DFT results

1. PuGe2 [P6/mmm, hexagonal]: WC+SOC (remark: not the ground state) density of states within about 0.2 eV of the Fermi level 1.869 states/eV per atom, mean Fermi velocity 1.192 10⁵ m/s, largest spin moment on one atom 4.486 μB
2. Hf2NbSe2Te4 [P3m1, trigonal], (0001) plane strained biaxially by +4.5%: rev-vdW-DF2 density of states within about 0.2 eV of the Fermi level 0.452 states/eV per atom, energy relative to the unstrained cell 32.14 meV/atom, mean in-plane stress, positive in tension 3.989 GPa
3. NbMnFe [Imma, orthorhombic], uniaxial [100] strain of +2%: LAK density of states within about 0.2 eV of the Fermi level 1.136 states/eV per atom
4. Sc2PtAl4Si2 [I4/mmm, tetragonal]: PBEsol density of states within about 0.2 eV of the Fermi level 0.393 states/eV per atom
5. Sc4Au3Cu [P4/mmm, tetragonal], (001) plane strained biaxially by +1.5%: vdW-DF-cx density of states within about 0.2 eV of the Fermi level 0.775 states/eV per atom
6. Sc4RhPt2Pd [R-3m]: r²SCAN density of states within about 0.2 eV of the Fermi level 0.535 states/eV per atom
7. La2InTe [R-3m, rhombohedral]: WC density of states within about 0.2 eV of the Fermi level 0.608 states/eV per atom, mean Fermi velocity 3.809 10⁵ m/s
8. Mo4Al [I4/m]: PBEsol density of states within about 0.2 eV of the Fermi level 0.561 states/eV per atom, shear modulus (Hill average) 113.3 GPa, Young's modulus (Hill average) 293.1 GPa, elastic constant C11 382.2 GPa, elastic constant C12 150.5 GPa, elastic constant C13 169.8 GPa
9. WRu6 [C2/m], on the lattice of WMo6: PBEsol density of states within about 0.2 eV of the Fermi level 1.108 states/eV per atom
10. W6IrRh [Pm-3]: r2SCAN+SOC density of states within about 0.2 eV of the Fermi level 0.953 states/eV per atom
11. Ti2Ag [I4/mmm, tetragonal], uniaxial [100] strain of +1.5%: LDA density of states within about 0.2 eV of the Fermi level 0.679 states/eV per atom, mean Fermi velocity 3.298 10⁵ m/s
12. La2P [I4/mmm, tetragonal], (001) plane strained biaxially by -0.75%: LDA density of states within about 0.2 eV of the Fermi level 1.163 states/eV per atom, energy relative to the unstrained cell 1.226 meV/atom, mean in-plane stress, positive in tension -1.042 GPa
13. Cu4Si [I4/m, tetragonal], uniaxial [110] strain of -1%: HSE06 density of states within about 0.2 eV of the Fermi level 0.182 states/eV per atom
14. AgInGa5 [P4/mmm]: r2SCAN-L density of states within about 0.2 eV of the Fermi level 0.394 states/eV per atom
15. MgNbNi2 [Fm-3m]: HSE06 density of states within about 0.2 eV of the Fermi level 0.779 states/eV per atom, mean Fermi velocity 3.656 10⁵ m/s, shear modulus (Hill average) 51.32 GPa, Young's modulus (Hill average) 138.9 GPa, elastic constant C11 208.9 GPa, elastic constant C12 132.6 GPa
16. ScIrCoGe [F-43m]: WC density of states within about 0.2 eV of the Fermi level 0.338 states/eV per atom, mean Fermi velocity 4.338 10⁵ m/s, spin polarisation near the Fermi level 87.94 %, largest spin moment on one atom 0.994 μB